tetragonal NiPtNbO6 (P4_2nm, No. 102) | r2SCAN+U | modulus of the niobium nuclear quadrupole coupling e²Qq/h: 21.3 MHz | highest Nb NQR frequency: 3.32 MHz
tetragonal URu2Rh (P4/mmm, No. 123) | r²SCAN | average Bader volume of U: 16.4 Å³ | average Bader volume of Ru: 15.3 Å³ | average Bader volume of Rh: 15.5 Å³